Task: estimate the DFT-PBE result for NiAu (R-3m).
Answer: unit-cell edge length a 2.810 angstrom, c-axis length 12.87 angstrom, crystallographic density Dx 14.48 g/cm³, average nearest-neighbor distance 2.689 angstrom, minimum first-shell coordination distance d_min of Ni 2.689 angstrom and d_max from Ni to its first coordination shell 2.810 angstrom

Q: What does PBE+D3(BJ) give for hexagonal WTaS4 (P-6m2) ((0001)-plane biaxial strain: +1%)?
A: The unit-cell edge length a is 3.261 angstrom, the c-axis length is 12.01 angstrom, the crystallographic density Dx is 7.406 g/cm³, the average nearest-neighbor distance is 2.443 angstrom, the minimum first-shell coordination distance d_min of Ta is 2.458 angstrom and the d_max from Ta to its first coordination shell is 2.458 angstrom.

Q: What does DFT-r2SCAN give for monoclinic nickel monoaluminide (NiAl) (C2/m) ((010)-plane biaxial strain: +1%)?
A: The unit-cell edge length a is 11.22 angstrom, the lattice parameter b is 2.680 angstrom, the c-axis length is 5.096 angstrom, the crystallographic density Dx is 5.771 g/cm³, the average nearest-neighbor distance is 2.453 angstrom and the minimum first-shell coordination distance d_min of Ni is 2.446 angstrom.
When unstrained NiAl (Pm-3m) is measured, the density is 5.86 g/cm³.

Task: estimate the DFT-PBE result for trigonal InAlN2 (P3m1).
Answer: unit-cell edge length a 3.335 angstrom, c-axis length 5.495 angstrom, crystallographic density Dx 5.330 g/cm³ and average nearest-neighbor distance 1.967 angstrom

Task: estimate the DFT-PBEsol result for monoclinic Ti4ZrHfN6 (C2).
Answer: unit-cell edge length a 5.297 angstrom, lattice parameter b 9.189 angstrom, c-axis length 5.299 angstrom, crystallographic density Dx 7.442 g/cm³, average nearest-neighbor distance 2.122 angstrom and lattice parameter β (conventional cell) 109.4 °

Task: estimate the DFT-PBEsol result for rhombohedral AlInMgO4 (R3m) (ε_[1-100] = -1%, uniaxial).
Answer: unit-cell edge length a 3.263 angstrom, c-axis length 25.23 angstrom, crystallographic density Dx 4.892 g/cm³, average nearest-neighbor distance 1.941 angstrom, minimum first-shell coordination distance d_min of O 1.861 angstrom and d_max from O to its first coordination shell 2.180 angstrom

Q: What does DFT-PBE give for a two-dimensional (2D) nanosheet of ScGe2SbS5?
A: The unit-cell edge length a is 3.840 angstrom, the average nearest-neighbor distance is 2.650 angstrom, the thickness between the outermost atoms is 12.48 angstrom, the minimum first-shell coordination distance d_min of Ge is 2.699 angstrom and the d_max from Ge to its first coordination shell is 2.738 angstrom.

Task: estimate the DFT-PBEsol result for monoclinic Pt4GeSi3 (Pm) (ε_[100] = +2.4%, uniaxial).
Answer: unit-cell edge length a 5.765 angstrom, lattice parameter b 3.579 angstrom, c-axis length 5.947 angstrom, crystallographic density Dx 12.69 g/cm³, average nearest-neighbor distance 2.440 angstrom and minimum first-shell coordination distance d_min of Ge 2.510 angstrom

Q: What does DFT-PBEsol give for PbTi2SnO6 (P4/mmm)?
A: The unit-cell edge length a is 5.532 angstrom, the c-axis length is 3.911 angstrom, the crystallographic density Dx is 7.181 g/cm³ and the average nearest-neighbor distance is 2.117 angstrom.

Q: What does DFT-PBE give for Cu (Fm-3m) (remark: doubtful)?
A: The unit-cell edge length a is 3.619 angstrom.
In experiments on it, a = 3.61 Å (cubic).

Task: estimate the DFT-PBEsol result for orthorhombic Co5IrTa2 (Amm2) ((010)-plane biaxial strain: -2.4%).
Answer: unit-cell edge length a 4.064 angstrom, lattice parameter b 5.336 angstrom, c-axis length 8.734 angstrom, crystallographic density Dx 14.88 g/cm³, average nearest-neighbor distance 2.466 angstrom and minimum first-shell coordination distance d_min of Ta 2.477 angstrom

Task: estimate the DFT-PBE result for wurtzite AlSb (P63mc).
Answer: unit-cell edge length a 4.395 angstrom, c-axis length 7.232 angstrom, crystallographic density Dx 4.084 g/cm³, average nearest-neighbor distance 2.696 angstrom, minimum first-shell coordination distance d_min of Sb 2.696 angstrom and d_max from Sb to its first coordination shell 2.706 angstrom
Measurements on AlSb (zincblende, F-43m) find a density of 4.25 g/cm³.